rev-vdW-DF2 with spin-orbit coupling gives a 4-layer stack of H-MoTe2 in AbA BcB AbA BaB stacking (sites lettered from the bottom, anions in capitals) (remark: not checked against measurements) a mean electrostatic potential at layer 2's atoms minus layer 1's (from the bottom) of -45.1 mV, a mean electrostatic potential at layer 3's atoms minus layer 2's (from the bottom) of 53.1 mV and a mean electrostatic potential at layer 4's atoms minus layer 3's (from the bottom) of -6.5 mV. HSE06 on r²SCAN+rVV10 geometries predicts that a 5-layer stack of BN in Ab Bc Ca Ab Bc stacking (anion positions in capital letters, lowest atomic plane first) (remark: not checked against measurements) has a mean electrostatic potential at layer 2's atoms minus layer 1's (from the bottom) of 133.6 mV, a mean electrostatic potential at layer 3's atoms minus layer 2's (from the bottom) of 119.0 mV, a mean electrostatic potential at layer 4's atoms minus layer 3's (from the bottom) of 116.6 mV and a mean electrostatic potential at layer 5's atoms minus layer 4's (from the bottom) of 92.0 mV.